## K2NiF4-type SnBa2O4, temperature: 300
Boltzmann equation in PET-MAD, on a structure that the potential relaxed and DFT didn't results
κ_C/(κ_P + κ_C) at 300 K (phonon BTE, ML potential): 3.00 %
τ_4ph⁻¹/τ_tot⁻¹ for heat-carrying phonons at T = 300 K (machine-learned potential, Boltzmann equation): 8.0 %
phonon mean free path at which the normalized cumulative κ_L reaches 0.5 (BTE with an MLFF, T = 300 K): 29.9 nm
a-axis lattice thermal conductivity at 300 K (BTE, machine-learned potential): 6.96 W/mK
lattice thermal conductivity along the b axis at 300 K from the Boltzmann transport equation with a machine-learning potential: 6.96 W/mK
lattice thermal conductivity along [001] at 300 K obtained by solving the BTE with MLIP force constants: 5.47 W/mK

## BeO (Pnma)
r2SCAN+rVV10 results
net magnetization: 0.0 μB per atom

## MgIr2O6 (P321)
r²SCAN results
theoretical energy band gap: 0.0 eV

## WVAlO6 (No. 60)
r2SCAN+U results
bulk modulus K: 228 GPa

## AlMnSi (No. 129)
r2SCAN+rVV10 results
theoretical energy band gap: 0.9 eV

## Fe3Co9Si4 (P63/mmc)
r²SCAN results
crystallographic density D_x: 7.76 g/cc
E_hull (compound itself excluded from the hull): 211 meV atom⁻¹
cohesive energy (E_coh): 4.87 eV atom⁻¹
density of states at the Fermi level: 0.45 per eV per atom

## AuNa2Sb (No. 63)
r2SCAN+rVV10 results
bulk modulus K: 30 GPa

## Ti4SiC3 (01-18) surface (No. 166)
r²SCAN results
electron work function: 3.8 eV

## tetradymite-type Sb2Te2Se
r2SCAN+rVV10 results
lattice thermal conductivity along the most conductive direction at 300 K (dispersion-corrected r2SCAN): 2.5 W/mK

## Ni2Al (Fm-3m)
GGA-PBEsol results
ΔE_f: -0.1 eV atom⁻¹

## Pt2CuCaO6 (No. 65), temperature: 300
Boltzmann equation in r2SCAN results
mean relative phonon linewidth at 300 K (BTE, r2SCAN): 0.71 %
off-diagonal share of the lattice thermal conductivity at 300 K from r2SCAN Boltzmann transport: 0.50 %

## PtNa2O2 (No. 71), temperature: 300
Boltzmann equation in the hybrid HSE06 results
average κ_L at 300 K (HSE06, BTE): 22.08 W/mK
smallest eigenvalue of the HSE06 κ_l tensor at 300 K: 7.21 W/mK
κ_L,max/κ_L,min (HSE06, 300 K): 7
HSE06 average phonon linewidth-to-frequency ratio at 300 K: 1.5 %
wave-like tunneling fraction of κ_L at 300 K from the Boltzmann transport equation with HSE06: 0.77 %

## AlNdO3 (No. 167)
G0W0 from r2SCAN results
remark: 4f levels left out
smallest vertical quasi-particle gap at the G₀W₀ level with an r²SCAN reference: 6.76 eV
smallest vertical gap minus band gap by single-shot GW on r2SCAN orbitals: 0.10 eV

## vacancy-ordered double perovskite Cs2TeBr6
r2SCAN+rVV10 results
crystallographic density D_x: 4.52 g/cc
E_hull (compound itself excluded from the hull): -115 meV atom⁻¹
cohesive energy (E_coh): 2.69 eV atom⁻¹

## GdScRuB6 (Pbam)
r²SCAN results
remark: the magnetic order is undecided
largest atom-resolved magnetic moment: 6.96 μ_B
μ_0M: 0.00 T
magnitude of the spin polarization at the Fermi level: 0.00 %
energy by which FM order is favored over the best competing order: -1 meV per magnetic atom

## Sn3Zn6P8 (No. 115)
r²SCAN results
modulus of rigidity: 41 GPa
Young's modulus: 103 GPa